First-principles data

| Crystal | Case | Theory | Remark | Result |
|---|---|---|---|---|
| InGaZnO4 quenched into the amorphous state at 3 K ps⁻¹ | In atom (neighbours O at 2.08, 2.15, 2.19, 2.24 and 2.30 Å; nearest metal Zn at 3.08 Å; 2.65 Å from the defect) at interstitial H (charge +1; as a hydroxyl; nearest metals Zn at 2.4 Å, In at 2.6 Å, In at 2.7 Å, Zn at 2.9 Å and Zn at 3.0 Å) | HSE06 on r2SCAN geometries | such values missed their lab check, which had only other elements; a learned potential made the glass | quadrupole coupling C_Q of ¹¹⁵In 212 MHz; field-gradient asymmetry η 0.81 |
| a-SiO2 (4.1 OH/nm²) | (cyclopentadienyl)tris(dimethylamido)hafnium adsorbed on a full inhibitor layer of butyl(dimethylamino)dimethylsilane (bound by SiMe2(nBu)(NMe2) + H* → SiC6H15* + C2H7N; 2.1 per nm²), surface cell area 1.45 nm² | r2SCAN+rVV10 | one patch of a glass that a learned potential made; the slab has a lower form | shortest distance from the molecule's H to an inhibitor's H 2.13 Å; height of the precursor's Hf above the undisturbed layer's top heavy atom -0.1 Å; net Bader charge of the adsorbed molecule 0.01 e |